Computed values

r²SCAN run on Ru substituting for Al at the NiAl(110)/Si-terminated 3C-SiC(111) coincidence interface, most stable solute position, Γ = 1/1.16 atoms/nm², 10:14 interface supercell, twisted by 10.9°, SiC lattice strained 1.4% and -0.6% (remark: an idealized interface, with no sites tried inside the SiC) finished: atomic volume of the Ru solute (Voronoi) = 13.7 Å3